DFT results

We ran PBE on barium calcium hafnium oxide (BaCaHf2O6) [Imm2] (remark: doubtful) and found that its hole mass (harmonic mean over directions) is 2.342 m_e. We ran LDA on a two-dimensional crystal of bismuth sulfide (Bi2S3) and found that its lowest optical phonon at the zone centre (negative if imaginary) is 47.71 cm⁻¹. We ran PW91 on tetragonal BaTiO3 [P4mm] (+1% biaxial strain in (001), no Poisson relaxation) and found that its energy relative to the unstrained cell is 2.960 meV/atom and its mean in-plane stress, positive in tension is 3.585 GPa. We ran PBEsol on CoFe [P2/c] and found that its formation energy is 0.0 eV per atom. When tin molybdenum telluride (SnMoTe4) [P2_1/m] (at p = 3 GPa) is calculated with LDA, the density of states within about 0.4 eV of the Fermi level is 0.591 states/eV per atom. We ran rev-vdW-DF2 on lead tin iodide (PbSnI6) [R3] (-2.4% axial strain in the [11-20] direction) and found that its calculated band gap is 0.5 eV. We ran PBE+U on Sr4Fe6TeO16 [Fmm2] and found that its lattice constant a is 14.16 Å, its lattice constant b is 14.22 Å and its lattice constant c is 10.11 Å. When 1T-SnSe2 (biaxial ε∥ = -1%, (0001) plane) is calculated with HSE06+D3(BJ), the calculated smallest direct gap is 1.843 eV. Measurements on unstrained SnSe2 (CdI2 type, P-3m1) find a smallest direct gap of 1.62 eV (single crystal, 300 K, forbidden direct transitions, optical absorption edge). When LiBO2 [P21/c] (-1.5% uniaxial strain along [001]) is calculated with PBEsol (remark: without LO-TO splitting), the highest zone-center phonon is 1462 cm⁻¹. We ran MACE-MPA-0 (machine-learned potential) on α-quartz SiO2 [P3_221] (+2% uniaxial deformation along [0001], cell otherwise fixed) and found that its energy relative to the unstrained cell is 1.540 meV/atom and its uniaxial stress, positive in tension is 1.844 GPa. We ran PET-OMAD-S (machine-learned potential) on ordered Mg0.5Zn0.5 [P-6m2] and found that its volume is 18 Å³ per atom. We ran rigid-ion Morse (force field) on ordered Zr0.25Ti0.75O2 [P2] (at p = 10 GPa) and found that its volume is 11 Å³ per atom.